DFT results

Formula  Symmetry  Theory  Elastic constant C44 [GPa]  Poisson's ratio (Hill average)
Ga8TeSe4S3  P3m1, No. 156  PET-OMAD-S+D3(BJ) (machine-learned potential)  11.74  0.270